{"compound": "amorphous-phase InGaZnO4", "system": "O atom (bonded to 1 In, 1 Ga and 1 Zn; 3.72 Å from the defect) at an O vacancy holding two H (charge 0; as two H on metals; the missing O was bonded to 2 In, 1 Ga and 1 Zn; nearest metals Ga at 2.1 Å, In at 2.2 Å, Zn at 2.3 Å, In at 2.5 Å and Zn at 3.2 Å)", "method": "r2SCAN meta-GGA", "remark": "not checked against measurements; a learned potential made the glass; with the core hole its sign may differ", "initial-state ΔBE(O 1s) vs. the O mean in the defect-free film [eV]": -0.48, "O 1s binding energy shift in the initial-state approximation, relative to the same atom without the defect [eV]": -0.03}
{"compound": "In-Ga-Zn oxide (amorphous, 5:1:3 metal atomic ratio)", "system": "O atom (bonded to 2 In and 2 Zn; 3.03 Å from the defect) at an O vacancy holding one H (charge +1; as H on metal; the missing O was bonded to 3 In and 1 Zn; nearest metals Zn at 1.8 Å, In at 2.2 Å, In at 2.3 Å, In at 2.5 Å and In at 3.6 Å)", "method": "r2SCAN meta-GGA", "remark": "not checked against measurements; a learned potential made the glass; without the cell's charged background, about 0.2 eV higher per unit of positive charge; with the core hole its sign may differ", "initial-state ΔBE(O 1s) vs. the O mean in the defect-free film [eV]": 0.38, "O 1s binding energy shift in the initial-state approximation, relative to the same atom without the defect [eV]": 0.14}
{"compound": "amorphous-phase In2O3", "system": "O atom (bonded to 4 In; 2.60 Å from the defect) at interstitial H (charge -1; as H on metal; nearest metals In at 1.8 Å, In at 1.9 Å, In at 3.2 Å, In at 3.3 Å and In at 3.4 Å)", "method": "r2SCAN meta-GGA", "remark": "not checked against measurements; a learned potential made the glass; usually not the lowest form at this charge; includes a lasting rearrangement of the glass; without the cell's charged background, about 0.2 eV higher per unit of positive charge; with the core hole its sign may differ", "initial-state ΔBE(O 1s) vs. the O mean in the defect-free film [eV]": 0.27, "O 1s binding energy shift in the initial-state approximation, relative to the same atom without the defect [eV]": 0.03}
{"compound": "In-Ga-Zn oxide (amorphous, 1:1:4 metal atomic ratio)", "system": "O atom (neighbours Ga at 1.88 Å (which has 3 O), Zn at 1.95 Å (4 O), Zn at 2.01 Å (4 O), In at 2.39 Å (5 O); 2.67 Å from the defect) at an O vacancy holding one H (charge -1; as H on metal; the missing O was bonded to 1 In, 1 Ga and 1 Zn; nearest metals Ga at 2.0 Å, In at 2.1 Å, Zn at 2.4 Å, In at 3.2 Å and Zn at 3.5 Å)", "method": "r2SCAN meta-GGA", "remark": "not checked against measurements; a learned potential made the glass; it may ionize in a larger cell; metals trap two of the electrons, and in HSE06 such forms are almost never as stable as charge +1; without the cell's charged background, about 0.2 eV higher per unit of positive charge; with the core hole its sign may differ", "initial-state ΔBE(O 1s) vs. the O mean in the defect-free film [eV]": -0.18, "O 1s binding energy shift in the initial-state approximation, relative to the same atom without the defect [eV]": -0.27}
{"compound": "amorphous Ga-Zn oxide (Ga:Zn = 1:1)", "system": "O atom (neighbours Ga at 1.83 Å (which has 4 O), Ga at 1.91 Å (3 O), Zn at 1.95 Å (4 O); 2.62 Å from the defect) at interstitial H (charge -1; as H on metal; nearest metals Ga at 1.6 Å, Zn at 2.4 Å, Ga at 3.0 Å, Ga at 3.2 Å and Zn at 3.3 Å)", "method": "r2SCAN meta-GGA", "remark": "not checked against measurements; a learned potential made the glass; usually not the lowest form at this charge; without the cell's charged background, about 0.2 eV higher per unit of positive charge; with the core hole its sign may differ", "initial-state ΔBE(O 1s) vs. the O mean in the defect-free film [eV]": -0.03, "O 1s binding energy shift in the initial-state approximation, relative to the same atom without the defect [eV]": -0.48}
{"compound": "In-Ga-Zn oxide (amorphous, 1:2:1 metal atomic ratio)", "system": "O atom (bonded to 3 Ga; 2.90 Å from the defect) at an O vacancy (charge +2; the missing O was bonded to 2 Ga and 1 Zn; nearest metals Zn at 2.1 Å, Ga at 2.7 Å, Ga at 2.9 Å, Ga at 3.3 Å and Ga at 3.3 Å)", "method": "r2SCAN meta-GGA", "remark": "not checked against measurements; a learned potential made the glass; includes a lasting rearrangement of the glass; without the cell's charged background, about 0.2 eV higher per unit of positive charge; with the core hole its sign may differ", "initial-state ΔBE(O 1s) vs. the O mean in the defect-free film [eV]": 0.20, "O 1s binding energy shift in the initial-state approximation, relative to the same atom without the defect [eV]": -0.07}
{"compound": "In-Ga-Zn oxide (amorphous, 10:1:1 metal atomic ratio)", "system": "O atom (bonded to 4 In; 2.88 Å from the defect) at interstitial H (charge +1; as a hydroxyl; nearest metals In at 2.6 Å, In at 2.7 Å, In at 2.8 Å, Ga at 3.0 Å and In at 3.2 Å)", "method": "r2SCAN meta-GGA", "remark": "not checked against measurements; a learned potential made the glass; without the cell's charged background, about 0.2 eV higher per unit of positive charge; with the core hole its sign may differ", "initial-state ΔBE(O 1s) vs. the O mean in the defect-free film [eV]": 0.28, "O 1s binding energy shift in the initial-state approximation, relative to the same atom without the defect [eV]": 0.13}
{"compound": "In-Ga-Zn oxide (amorphous, 3:1:1 metal atomic ratio)", "system": "O atom (bonded to 2 In and 1 Zn; 3.79 Å from the defect) at an O vacancy (charge +2; the missing O was bonded to 2 In and 1 Zn; nearest metals In at 2.6 Å, In at 2.6 Å, Zn at 2.9 Å, Ga at 3.1 Å and In at 3.5 Å)", "method": "r2SCAN meta-GGA", "remark": "not checked against measurements; a learned potential made the glass; includes a lasting rearrangement of the glass; without the cell's charged background, about 0.2 eV higher per unit of positive charge; with the core hole its sign may differ", "initial-state ΔBE(O 1s) vs. the O mean in the defect-free film [eV]": -0.33, "O 1s binding energy shift in the initial-state approximation, relative to the same atom without the defect [eV]": 0.04}